{"compound": "L10 PtZn", "system": "-1.2% biaxial strain parallel to (001)", "method": "MS2", "DOS within ~0.2 eV of EF [states/eV per atom]": 0.237, "Fermi-surface average of vF [10⁵ m/s]": 11.16}
{"compound": "cubic strontium hafnium oxide", "system": "at a pressure of 8 GPa", "method": "DFT (PBE)", "remark": "doubtful", "wavenumber of the lowest-lying optical phonon at the Brillouin zone centre (negative if imaginary) [1/cm]": 44.99}